Computed values

When tetragonal PdPt<sub>2</sub>Ni<sub>2</sub>Ru (I-4m2) is calculated with PET-OMat-S (machine-learned potential), the shear modulus (Hill average) is 87.49 GPa, the Young's modulus (Hill average) is 231.2 GPa, the highest zone-centre vibration of the computed cell is 230.2 cm⁻¹, the energy of mixing from RuPt4Pd and RuNi4Pd in the P4/mmm structure is -38.48 meV/atom, the Poisson's ratio (Hill average) is 0.321 and the longitudinal speed of sound in a polycrystal is 4.800 km/s.

We ran PET-MAD-S 1.6 (machine-learned potential) on orthorhombic In<sub>2</sub>PtSc (Cmcm) and found that its shear modulus (Hill average) is 25.11 GPa, its Young's modulus (Hill average) is 69.04 GPa, its Poisson's ratio (Hill average) is 0.375, its longitudinal speed of sound in a polycrystal is 3.651 km/s, its transverse speed of sound in a polycrystal is 1.633 km/s and its elastic Debye temperature is 199.7 K.

We ran MACE-MPA-0 (machine-learned potential) on Sc3Se2S (Immm) and found that its shear modulus (Hill average) is 43.67 GPa, its Young's modulus (Hill average) is 110.2 GPa, its Poisson's ratio (Hill average) is 0.262, its longitudinal speed of sound in a polycrystal is 5.436 km/s, its transverse speed of sound in a polycrystal is 3.087 km/s and its elastic Debye temperature is 378.8 K.

We ran EAM (force field) on tetragonal Cu<sub>2</sub>Ag<sub>2</sub>Co (I4/mmm) and found that its shear modulus (Hill average) is 36.48 GPa, its Young's modulus (Hill average) is 99.31 GPa, its elastic constant C11 is 170.8 GPa, its elastic constant C12 is 73.26 GPa, its elastic constant C13 is 111.5 GPa and its elastic constant C33 is 140.4 GPa.

We ran MACE-MPA-0 (machine-learned potential) on Zn3Al5 (R-3m) and found that its shear modulus (Hill average) is 16.90 GPa, its Young's modulus (Hill average) is 46.98 GPa, its elastic constant C11 is 89.78 GPa, its elastic constant C12 is 56.82 GPa, its elastic constant C13 is 64.61 GPa and its elastic constant C33 is 87.11 GPa.

When tetragonal Pd<sub>3</sub>Hf<sub>5</sub> (P4/mmm) is calculated with MACE-MPA-0 (machine-learned potential), the shear modulus (Hill average) is 50.29 GPa, the Young's modulus (Hill average) is 135.1 GPa, the elastic constant C11 is 214.5 GPa, the elastic constant C12 is 88.69 GPa, the elastic constant C13 is 129.8 GPa and the elastic constant C33 is 171.1 GPa.

When monoclinic Cd4SeSTe2 (#6) is calculated with MACE-MPA-0 (machine-learned potential), the shear modulus (Hill average) is 13.14 GPa, the Young's modulus (Hill average) is 35.38 GPa, the highest zone-centre vibration of the computed cell is 245.4 cm⁻¹, the energy of mixing from Cd2SeTe and Cd2STe in the R3m structure is -1.254 meV/atom, the Poisson's ratio (Hill average) is 0.346 and the longitudinal speed of sound in a polycrystal is 3.267 km/s.

When orthorhombic ZrSc<sub>3</sub> (Pmmn) is calculated with MACE-MPA-0 (machine-learned potential), the shear modulus (Hill average) is 40.41 GPa, the Young's modulus (Hill average) is 96.23 GPa, the Poisson's ratio (Hill average) is 0.191, the longitudinal speed of sound in a polycrystal is 5.132 km/s, the transverse speed of sound in a polycrystal is 3.172 km/s and the elastic Debye temperature is 364.3 K.

We ran MACE-MPA-0 (machine-learned potential) on cubic AlAuZr (F-43m) and found that its shear modulus (Hill average) is 46.41 GPa, its Young's modulus (Hill average) is 121.4 GPa, its elastic constant C11 is 161.0 GPa, its elastic constant C12 is 77.27 GPa, its elastic constant C44 is 49.72 GPa and its Poisson's ratio (Hill average) is 0.308.

When TiNb5Ta2C6 (Amm2) is calculated with PET-OMAD-S (machine-learned potential), the shear modulus (Hill average) is 124.7 GPa, the Young's modulus (Hill average) is 320.3 GPa, the highest zone-centre vibration of the computed cell is 710.3 cm⁻¹, the energy of mixing from Ti3TaC3 and Nb3TaC3 in the Cmcm structure is -10.36 meV/atom, the Poisson's ratio (Hill average) is 0.284 and the longitudinal speed of sound in a polycrystal is 6.694 km/s.

When Y5Ru2O12 (C2/m) is calculated with SevenNet-l3i5 (machine-learned potential), the shear modulus (Hill average) is 60.33 GPa, the Young's modulus (Hill average) is 160.7 GPa, the Poisson's ratio (Hill average) is 0.332, the longitudinal speed of sound in a polycrystal is 6.607 km/s, the transverse speed of sound in a polycrystal is 3.317 km/s and the elastic Debye temperature is 466.7 K.

We ran EAM (force field) on orthorhombic Al<sub>6</sub>CuPt (Pmmm) and found that its shear modulus (Hill average) is 42.23 GPa, its Young's modulus (Hill average) is 109.9 GPa and its Poisson's ratio (Hill average) is 0.301.

We ran SevenNet-0+D3(BJ) (machine-learned potential) on YSeS (P1) and found that its shear modulus (Hill average) is 18.53 GPa, its Young's modulus (Hill average) is 50.63 GPa, its energy of mixing from YS2 and YSe2 in the C2/m structure is 14.47 meV/atom, its Poisson's ratio (Hill average) is 0.366, its longitudinal speed of sound in a polycrystal is 4.389 km/s and its transverse speed of sound in a polycrystal is 2.019 km/s.

When tetragonal Pd<sub>2</sub>CaPAs (I4mm) is calculated with PET-OMat-S (machine-learned potential), the shear modulus (Hill average) is 32.21 GPa, the Young's modulus (Hill average) is 86.95 GPa, the elastic constant C11 is 152.9 GPa, the elastic constant C12 is 50.68 GPa, the elastic constant C13 is 78.02 GPa and the elastic constant C33 is 152.8 GPa.

When trigonal HgNaCsF<sub>6</sub> (P312) is calculated with SevenNet-l3i5 (machine-learned potential) (remark: doubtful: the cell is unstable against strain in DFT), the shear modulus (Hill average) is 5.98 GPa, the Young's modulus (Hill average) is 15.76 GPa, the elastic constant C11 is 26.47 GPa, the elastic constant C12 is 14.27 GPa, the elastic constant C13 is 9.37 GPa and the elastic constant C33 is 17.01 GPa.

We ran DFT (r2SCAN) on CsRb3Br4F4 (Amm2) and found that its shear modulus (Hill average) is 8.18 GPa, its Young's modulus (Hill average) is 21.78 GPa, its energy of mixing from RbBrF and CsBrF in the I4/mmm structure is 6.531 meV/atom, its Poisson's ratio (Hill average) is 0.332, its longitudinal speed of sound in a polycrystal is 2.892 km/s and its transverse speed of sound in a polycrystal is 1.449 km/s.

When cubic NbTaSrBaO<sub>6</sub> (F-43m) is calculated with SevenNet-l3i5 (machine-learned potential), the shear modulus (Hill average) is 71.28 GPa, the Young's modulus (Hill average) is 187.6 GPa, the highest zone-centre vibration of the computed cell is 667.5 cm⁻¹, the Poisson's ratio (Hill average) is 0.316, the longitudinal speed of sound in a polycrystal is 6.114 km/s and the transverse speed of sound in a polycrystal is 3.173 km/s.

When tetragonal Ni<sub>2</sub>PdSc<sub>3</sub> (P4/mmm) is calculated with PET-OMat-S (machine-learned potential), the shear modulus (Hill average) is 36.45 GPa, the Young's modulus (Hill average) is 98.02 GPa, the elastic constant C11 is 140.1 GPa, the elastic constant C12 is 81.28 GPa, the elastic constant C13 is 90.48 GPa and the elastic constant C33 is 141.5 GPa.

When rhombohedral Al<sub>4</sub>NiRh<sub>2</sub>Ir (R-3m) is calculated with MACE-MPA-0 (machine-learned potential) (remark: doubtful: the cell is unstable against strain in DFT), the shear modulus (Hill average) is 79.86 GPa, the Young's modulus (Hill average) is 211.6 GPa, the elastic constant C11 is 333.7 GPa, the elastic constant C12 is 144.4 GPa, the elastic constant C13 is 123.8 GPa and the elastic constant C33 is 359.1 GPa.

When trigonal TaHf<sub>2</sub>C<sub>2</sub>N (P3m1) is calculated with MACE-MPA-0 (machine-learned potential), the shear modulus (Hill average) is 173.9 GPa, the Young's modulus (Hill average) is 437.0 GPa, the elastic constant C11 is 536.9 GPa, the elastic constant C12 is 180.6 GPa, the elastic constant C13 is 183.4 GPa and the elastic constant C33 is 526.1 GPa.

We ran PET-OMat-S (machine-learned potential) on orthorhombic Co<sub>12</sub>TiTa<sub>3</sub> (Immm) and found that its shear modulus (Hill average) is 97.35 GPa, its Young's modulus (Hill average) is 251.7 GPa, its highest zone-centre vibration of the computed cell is 253.2 cm⁻¹, its energy of mixing from TiCo3 and TaCo3 in the I4/mmm structure is 1.738 meV/atom, its Poisson's ratio (Hill average) is 0.293 and its longitudinal speed of sound in a polycrystal is 5.458 km/s.

When cubic RhCoV<sub>6</sub> (Pm-3) is calculated with PET-OMat-S (machine-learned potential), the shear modulus (Hill average) is 94.01 GPa, the Young's modulus (Hill average) is 244.1 GPa, the elastic constant C11 is 374.5 GPa, the elastic constant C12 is 115.4 GPa, the elastic constant C44 is 75.69 GPa and the Poisson's ratio (Hill average) is 0.298.

We ran MEAM (force field) on rhombohedral Co<sub>3</sub>Mn (R-3m) and found that its shear modulus (Hill average) is 71.36 GPa, its Young's modulus (Hill average) is 190.2 GPa, its elastic constant C11 is 293.0 GPa, its elastic constant C12 is 146.7 GPa, its elastic constant C13 is 129.4 GPa and its elastic constant C33 is 305.0 GPa.

When monoclinic Ag<sub>2</sub>GeS<sub>3</sub> (Cc) is calculated with DFT (PBEsol), the shear modulus (Hill average) is 16.62 GPa, the Young's modulus (Hill average) is 45.76 GPa, the Poisson's ratio (Hill average) is 0.377, the longitudinal speed of sound in a polycrystal is 4.122 km/s and the transverse speed of sound in a polycrystal is 1.833 km/s.